PET-MAD-S 1.6 (machine-learned potential) gives the (010) facet of Si4C3Ge [Pmc2_1, No. 26] (film thickness 11.3 Å) a γ_surf of 1.54 J/m2.